{"formula": "ThCr2Si2-type SrCo2Si2", "sg": "No. 139", "case": "(100) surface plane, film thickness 5.8 Å", "xc": "BLYP", "work function [eV]": 3.3}
{"formula": "BaHfAs2O8", "sg": "No. 12", "xc": "HSE06 hybrid DFT", "formation energy [eV per atom]": -2.4}
{"formula": "In5Ga2Te5Se2", "sg": "Cm", "case": "Al substituting for In (site 4 of 5), 1 in 15", "xc": "SOGGA", "remark": "doubtful: it includes the strain energy of another functional's geometry", "substitution energy [eV]": 0.0}
{"formula": "potassium silver fluoride KAgF5", "case": "slab cut parallel to the (100) plane, ca. 13 Å thick, in the ordered crystal's own setting, outermost F sites occupied by Cl", "xc": "DFT (PBEsol)", "work function [eV]": 8.0}